{"formula": "BaZnCd6", "sg": "P4/mmm", "xc": "hybrid DFT (HSE06)", "volume per atom [Å^3/atom]": 26.4}
{"formula": "Sn2PtTe6", "sg": "P-3m1", "case": "biaxial ε∥ = -3.6%, (10-10) plane", "xc": "rev-vdW-DF2", "volume per atom [Å^3/atom]": 28.1}
{"formula": "Sc6Ru3Ir2", "sg": "Immm", "xc": "DFT (r2SCAN)", "length of lattice vector a [Å]": 4.544, "b [Å]": 6.329, "unit cell dimension c [Å]": 13.55, "crystallographic density Dx [g cm⁻³]": 8.159, "mean NN distance [Å]": 2.739}
{"formula": "Fe3Ir2PdNi6", "sg": "Pmm2", "case": "-1.2% biaxial strain in the (001) plane", "xc": "DFT (PBEsol)", "volume per atom [Å^3/atom]": 11.6}
{"formula": "TaP", "sg": "I41md", "case": "+2% uniaxial strain along [001]", "xc": "PET-OMAD-S+D3(BJ) (machine-learned potential)", "strain energy [meV/atom]": 3.703, "uniaxial tensile stress (negative in compression) [GPa]": 3.930}
{"formula": "MgCd3SeTe3", "sg": "R3m", "xc": "SCAN+rVV10", "remark": "doubtful: it includes the strain energy of another functional's geometry", "E_f [eV/atom]": -0.65}
{"formula": "Cu2TiF6", "sg": "P-31m", "xc": "DFT (r2SCAN)", "remark": "without LO-TO splitting", "maximum zone-center phonon frequency (no LO-TO splitting) [cm-1]": 512}
{"formula": "Ag2ZnSnS4", "sg": "I-42m", "case": "under 4.5 GPa", "xc": "r²SCAN0", "calculated band-gap energy [eV]": 2.42}
{"formula": "Hf3RuRh2", "sg": "P4/mmm", "case": "under 8 GPa", "xc": "DFT (r2SCAN)", "electronic density of states near the Fermi level (within about 0.2 eV) [states/eV per atom]": 0.659}
{"formula": "Ti2Cu2Co2ZnAl", "sg": "P-4m2", "xc": "DFT (r2SCAN)", "electronic density of states near the Fermi level (within about 0.2 eV) [states/eV per atom]": 0.869, "G_Hill [GPa]": 64.11, "Hill-averaged Young's modulus [GPa]": 171.0, "second-order elastic constant C11 [GPa]": 284.1, "second-order elastic constant C12 [GPa]": 78.77, "second-order elastic constant C13 [GPa]": 150.8}
{"formula": "W6InSn", "sg": "Pm-3", "xc": "SevenNet-l3i5 (machine-learned potential)", "wavenumber of the lowest-lying optical phonon at the Brillouin zone centre (negative if imaginary) [cm-1]": 87.10}
{"formula": "Hf2NbMn3", "sg": "R-3m", "xc": "MACE-MPA-0 (machine-learned potential)", "G_Hill [GPa]": 59.38, "Hill-averaged Young's modulus [GPa]": 159.7, "second-order elastic constant C11 [GPa]": 253.2, "second-order elastic constant C12 [GPa]": 105.9, "second-order elastic constant C13 [GPa]": 132.2, "second-order elastic constant C33 [GPa]": 310.4}